crystal	space group	system	functional	result
SrCa2SnTe4	#139	(100)-oriented surface	r2SCAN meta-GGA	E_surf 0.28 J m⁻²
UTiNi2H6	#38	-	r2SCAN meta-GGA	density 8.41 g/cm³; decomposition energy (negative if stable) 101 meV atom⁻¹; crystal binding energy relative to isolated atoms 3.65 eV/atom; DOS(E_F) 0.36 per eV per atom
FeNi5Ge3	#193	(11-22)-oriented surface	r2SCAN meta-GGA	E_surf 1.49 J m⁻²
Sc2OsGa	#225	(110)-oriented surface	r2SCAN meta-GGA	E_surf 1.61 J m⁻²